Calculated properties

At the DFT-r2SCAN level, orthorhombic LaN4Ta2 [Cmcm] shows a volume of 12.4 Å³ per atom.
At the DFT-r2SCAN level, rhombohedral BPd6Y2 [R-3m] shows a position of the reflectivity dip of 480 nm and a reflectivity at the dip wavelength of 47 %.